First-principles data

| Crystal | Symmetry | Case | Theory | Result | expt. |
|---|---|---|---|---|---|
| triclinic V2O5·H2O | P1, triclinic | - | r2SCAN+D4 | density 3.16 g cm⁻³; formation energy ΔE_cp relative to the most competing phases 61 meV atom⁻¹ | - |
| fluorite-type CoSi2 | Fm-3m | - | DFT (PBEsol) | density 5.10 g cm⁻³; formation energy ΔE_cp relative to the most competing phases -93 meV atom⁻¹; electronic DOS g(E_F) 0.33 per eV per atom | density = 4.92 g/cm³ (CaF2 type) |
| orthorhombic Th3As2Se | Immm, orthorhombic | - | DFT (PBEsol) | density 9.86 g cm⁻³; formation energy ΔE_cp relative to the most competing phases 0 meV atom⁻¹; electronic DOS g(E_F) 0.64 per eV per atom | - |
| trigonal GeO2 | P-3m1, trigonal | - | r2SCAN+rVV10 | density 5.38 g cm⁻³; formation energy ΔE_cp relative to the most competing phases 192 meV atom⁻¹; E_coh 4.96 eV/atom | GeO2 (phase not stated): cohesive energy = 340.9 kcal/mol (atomization energy per formula unit); GeO2 (rutile structure, P42/mnm): density = 6.279 g/cm³ (298 K) |
| triclinic LiGdHg10Se4S8 | P1, triclinic | - | r2SCAN+rVV10 | density 7.17 g cm⁻³; formation energy ΔE_cp relative to the most competing phases 90 meV atom⁻¹; E_coh 2.49 eV/atom | - |
| rhombohedral LiNi6I12Br | R-3, rhombohedral | - | r2SCAN+rVV10 | density 5.73 g cm⁻³; formation energy ΔE_cp relative to the most competing phases 108 meV atom⁻¹; E_coh 2.87 eV/atom | - |
| TaNb2GeC2 | P63/mmc | no spin | r2SCAN meta-GGA | density 9.71 g cm⁻³; E_coh 7.24 eV/atom; electronic DOS g(E_F) 0.409 per eV per atom | - |
| distorted 1T-NbTe2 | - | - | optB86b-vdW | density 7.36 g cm⁻³; formation energy ΔE_cp relative to the most competing phases -52 meV atom⁻¹; electronic DOS g(E_F) 0.40 per eV per atom | density = 7.62 g/cm³ |